Simulation summary

| crystal | space group | case | measured | theory | remark | result |
|---|---|---|---|---|---|---|
| SnSiGe2 | Pmm2 | - | - | r²SCAN | - | volume 25.0 A^3/atom |
| Pb4SnS5(010) slab | Immm | 8.7-Å-thick slab | - | r²SCAN | - | electron affinity 3.36 eV |
| yttrium(III) oxide(0001) slab | R-3c | 7.6-Å-thick slab | Y2O3 (cubic, Ia-3): mean surface energy = 1.66 J/m² (surface enthalpy) | GGA-PBE | - | E_surf 1.34 J/m2 |
| SrHBr | P4/nmm | Cl substituting for Br, 1 in 16 | - | PET-OMat-S (machine-learned potential) | - | energy of substitution -0.52 eV |
| Na4PtO4 | I4/m | - | - | GGA-PBEsol | doubtful: a missing or small moment may come from starting with too little spin, or none | average distance between Pt and its 4 nearest neighbours 1.939 Å |
| Ga7AlSbP2As5 | Pm | - | - | GGA-PBEsol | - | E_form -0.30 eV atom⁻¹ |
| W6Cr7 | R-3m | (10-11) surface, 8.2 Å film | - | r²SCAN | doubtful | theoretical band gap E_g 0.00 eV |
| NiAl2(010) slab | P21/m | 7.0-Å-thick slab | - | GGA-PBE | - | theoretical band gap E_g 0.00 eV |
| Si2GeSn | P3m1 | neutral silicon vacancy (V_Si) (next to 1 Ge and 3 Sn), 36-atom cell, chemical potentials of the pure elements | - | r2SCAN+rVV10 | doubtful: it includes the strain energy of another functional's geometry | defect formation enthalpy ΔH_f 1.30 eV |
| TaMoN2 | P-3m1 | - | - | SevenNet-l3i5 (machine-learned potential) | - | K_0 237 GPa |
| CdHgSTe(11-20) slab | P3m1 | 6.6-Å-thick slab | - | GGA-PBE | - | theoretical band gap E_g 1.41 eV |
| W2SeTe3 | P3m1 | neutral tungsten vacancy (V_W) (next to 3 Se and 3 Te), 24-atom simulation cell | - | GGA-PBE | - | net spin magnetic moment per cell 0.003 μ_B; largest single-site spin moment (m_max) 0.001 μ_B |
| Be2CdZnTe3Se(010) slab | Cm | 8.2-Å-thick slab | - | r²SCAN | - | ionization potential 5.76 eV |
| indium | - | (001)-oriented slab, t ≈ 12 Å, outermost In atoms replaced with Ag | - | WC | - | work function Φ 4.18 eV |
| ZnCdSi2Bi4 | I-4 | - | - | r2SCAN+SOC | doubtful: it includes the strain energy of another functional's geometry | E_form 0.23 eV atom⁻¹ |
| gallium(II) selenide | - | neutral gallium antisite on the selenium site (Ga_Se) in a sheet, 36-atom simulation cell | - | PBEsol+D3(BJ) | - | largest single-site spin moment (m_max) 0.262 μ_B |